| Formula | Case | Method | Remark | Result |
|---|---|---|---|---|
| dissociation of adsorbed N2H4 into adsorbed NH2NH and H on CO-precovered Ru(0001) (9.8 CO per nm²) | 1.02 nm² surface supercell | r2SCAN+rVV10//rev-vdW-DF2 | the same calculation in rev-vdW-DF2 missed its lab check on clean surfaces' barriers | energy barrier for the surface reaction from the adsorbed initial state 1.21 eV; reverse barrier referenced to the products adsorbed separately 1.68 eV; ETS(covered) − ETS(clean), both relative to the gas phase -0.30 eV |
| CH3CH2I(ads) → CH2CH2I(ads) + H(ads) on Mo(110) at a Cl precoverage of 8.9 nm⁻² | 1.12 nm² surface supercell | r2SCAN+rVV10//rev-vdW-DF2 | the same calculation in rev-vdW-DF2 missed its lab check on clean surfaces' barriers; the barrier may be too high, as the path starts above the reactants' lowest state; the layer rearranges into a higher form than its reference, and a lower one may exist | energy barrier for the surface reaction from the adsorbed initial state 1.65 eV; TS energy vs. gas-phase reactant 1.28 eV |
| dissociation of adsorbed CH2CCH(CH2)O into adsorbed CH2CH(O)CCH and H on Rh(100) | - | r2SCAN+rVV10//rev-vdW-DF2 | the same calculation in rev-vdW-DF2 missed its lab check | energy barrier for the surface reaction from the adsorbed initial state 0.28 eV |
| splitting of adsorbed H2 into 2 adsorbed hydrogen atoms on the iridium (211) surface carrying 1.8 CH2CHCH2 species per square nanometer | 1.09 nm² surface supercell | RPBE//rev-vdW-DF2 | it may split as it lands; the saddle is mainly another motion than the bond's breaking | energy barrier for the surface reaction from the adsorbed initial state 0.34 eV |